Q: What does HSE06 give for In₂CS [#156]?
A: The computed direct band gap is 0.560 eV.

Task: estimate the r2SCAN+rVV10 result for ordered Hf₀.₅Ti₀.₅S₂ [#164].
Answer: lowest ω_opt(Γ) (< 0 if imaginary) 31.55 cm⁻¹

Q: What does LDA give for SnPbSSe [#6] (remark: doubtful: it includes the strain energy of another functional's geometry)?
A: The E_form is -0.49 eV atom⁻¹.

Task: estimate the GFN1-xTB (tight binding) result for a nanosheet of Nb₂SnMoS₈.
Answer: electronic DOS in a window of about ±0.2 eV centered on the Fermi energy 0.613 states/eV per atom

Task: estimate the WC result for MnFeNi₆ [#123].
Answer: computed bandgap 0.00 eV

Task: estimate the PBEsol result for Pt₃NiGe₂Si₂ [#6] (uniaxial [001] strain of +1.2%).
Answer: volume per atom 14.9 Å³ per atom

Task: estimate the PW91 result for GaSb (remark: doubtful: it includes the strain energy of another functional's geometry).
Answer: energy relative to wurtzite -13.05 meV per atom

Task: estimate the PBEsol result for MgScGaO4 [R3m] (+1.6% biaxial strain in the (0001) plane).
Answer: average electron effective mass 0.41 m₀

Task: estimate the r²SCAN result for MgGeNAs [#156].
Answer: hole effective mass mh* harmonically averaged over directions 0.225 m₀

Q: What does PET-MAD-S 1.6 (machine-learned potential) give for CdZn₄S₄Se [#160] (ε_biax = -0.75% in the (0001) plane)?
A: The volume per atom is 21.1 Å³ per atom.

Q: What does LDA give for NaLaZr₂O₆ [#121] (ε_biax = +2% in the (001) plane)?
A: The E_strained − E_unstrained is 9.498 meV per atom and the ⟨σ∥⟩ (tension positive) is 5.769 GPa.

Q: What does WC give for MgMnSeTe [Pmm2]?
A: The average electron effective mass is 0.57 m₀.

Task: estimate the Stillinger-Weber (force field) result for Zn₇S₂Se₅ [#160] (+2.25% uniaxial deformation along [0001], cell otherwise fixed).
Answer: E_strained − E_unstrained 4.161 meV per atom and uniaxial stress (+ tensile, − compressive) 2.673 GPa

Task: estimate the r²SCAN result for CdZn₃S₃Se [#8] (ε_biax = +0.8% in the (001) plane).
Answer: E_strained − E_unstrained 0.867 meV per atom and ⟨σ∥⟩ (tension positive) 0.789 GPa

Q: What does PW91 give for rocksalt HfN (remark: without LO-TO splitting)?
A: The top zone-centre optical mode is 486 cm⁻¹.

Q: What does PBEsol give for YCl3 [P63/m] (-2.4% uniaxial strain along [0001])?
A: The E_strained − E_unstrained is 1.358 meV per atom and the uniaxial stress (+ tensile, − compressive) is -0.836 GPa.